First-principles data

crystal, system, method, remark, result
Si(100)-(2×1):H with one H bonded to each Si of every dimer, "band of the Si-H stretch of SiH bonded to three Si (4 modes per cell) at the reacting site after the step Si-H* + MoCl5 → Si-MoCl4* + HCl, 1.2 nm² cell", PBEsol, the product may have lower forms, mean bond distance of the stretching bonds 1.504 Å
hydroxylated α-Al₂O₃(0001) (15.3 bridging OH/nm²), "band of the antisymmetric Hf-Cl stretch of Cl bonded to Hf (one mode per cell) at the reacting site before the step O-H* + O-HfCl3* → (O)2HfCl2* + HCl (earlier: HfCl4 binds at O-H and loses Cl as HCl), 1.4 nm² cell", r2SCAN+rVV10, -, "mean bond distance of the stretching bonds 2.408 Å; k_∥ (Cartesian, interatomic, along the bond) 9.0 eV/Å²"
dimerized Ge(100)-(2×1) slab with one Ge–OH and one Ge–H bond per dimer (all Ge–OH on the same side of the row), "band of the Mo-O stretch of O bonded to Ge and Mo (mixed with the Ge-O stretch of O bonded to Ge and Mo; one mode per cell) at the reacting site after the step O-H* + MoO2Cl2 → O-MoO2Cl* + HCl, 1.3 nm² cell", r2SCAN+rVV10, the product may have lower forms, "mean bond distance of the stretching bonds 1.848 Å; k_∥ (Cartesian, interatomic, along the bond) 22.0 eV/Å²; assigned motion's contribution to the vibrational band 65 %"
"β-Si₃N₄(0001) (NH₂: 6.0 nm⁻², NH: 6.0 nm⁻²)", "band of the N-H stretch of weakly hydrogen-bonded NH bonded to two Si (mixed with the N-H stretch of hydrogen-bonded NH bonded to two Si; one mode per cell) at the reacting site after the step Mo(CO)6 → Mo(CO)5* + CO, 1.5 nm² cell", PBEsol, the product may have lower forms, mean bond distance of the stretching bonds 1.029 Å